crystal  symmetry  case  theory  result
AuCa₂Pd  Fm-3m, #225  +1% biaxial strain parallel to (110)  HSE06  density of electronic states g(E) within roughly 0.2 eV on either side of the Fermi level 0.337 states/eV per atom; mean Fermi velocity ⟨v_F⟩ 8.534 10⁵ m/s; E(ε) − E(0) 0.998 meV/atom; mean in-plane stress σ_∥ (positive = tensile) 0.735 GPa
PdTa₂  I4/mcm, #140  -  r2SCAN  density of electronic states g(E) within roughly 0.2 eV on either side of the Fermi level 0.869 states/eV per atom; unscreened plasma energy averaged over polarisation directions 3.671 eV; intraband plasma frequency ω_p (E ∥ ab) 3.201 eV; Drude plasma energy ħω_p along the c axis 4.465 eV; directionally averaged resistivity–mean free path product 12.92 10⁻¹⁶ Ω m²; ρλ figure of merit for basal-plane transport 15.87 10⁻¹⁶ Ω m²
AlLa₂Te  P4/mmm, #123  -  r2SCAN  density of electronic states g(E) within roughly 0.2 eV on either side of the Fermi level 0.818 states/eV per atom; mean Fermi velocity ⟨v_F⟩ 3.317 10⁵ m/s; unscreened plasma energy averaged over polarisation directions 3.060 eV; intraband plasma frequency ω_p (E ∥ ab) 2.767 eV; Drude plasma energy ħω_p along the c axis 3.576 eV; directionally averaged resistivity–mean free path product 22.05 10⁻¹⁶ Ω m²
AsHMg₂  R-3m, #166  -  SCAN  density of electronic states g(E) within roughly 0.2 eV on either side of the Fermi level 0.057 states/eV per atom